Calculated properties

Formula & Space group & Case & Method & Result \\
\hline
silicon ditelluride & Pa-3 & - & HISS & average DOS within approximately ±0.4 eV of the Fermi level 0.462 states/eV per atom \\
Mg$_2$V$_3$O$_8$ & C2/m & -3% equibiaxial strain in (001) & PBEsol & average DOS within approximately ±0.4 eV of the Fermi level 0.440 states/eV per atom; spin polarisation in the vicinity of the Fermi level 44.53 %; maximum local spin moment 0.763 Bohr magnetons; ΔE vs. the undeformed cell 14.48 meV per atom; avg. in-plane stress (+ = tension) -7.646 GPa \\